{"formula": "one adsorbed Co atom on the bare (10-10) surface of GaN", "xc": "transition-state theory on rev-vdW-DF2 with r2SCAN+rVV10's prefactor", "remark": "the same calculation in r2SCAN+rVV10 missed its lab check on barriers; assumes that the spin changes freely along the path; functionals disagree on its spin", "hopping rate per path in the second easiest direction at 25 °C [s⁻¹]": 2.4e-11, "hopping rate per path in the second easiest direction at 100 °C [s⁻¹]": 1.2e-06, "hopping rate per path in the second easiest direction at 250 °C [s⁻¹]": 0.26, "hopping rate per path in the second easiest direction at 400 °C [s⁻¹]": 230}
{"formula": "a single Au adatom on bare AlN(10-10)", "xc": "transition-state theory on PBEsol with r2SCAN+rVV10's prefactor", "remark": "the same calculation in r2SCAN+rVV10 missed its lab check on barriers", "hopping rate per path in the second easiest direction at 25 °C [s⁻¹]": 0.47, "hopping rate per path in the second easiest direction at 100 °C [s⁻¹]": 180, "hopping rate per path in the second easiest direction at 250 °C [s⁻¹]": 160000, "hopping rate per path in the second easiest direction at 400 °C [s⁻¹]": 7.1e+06}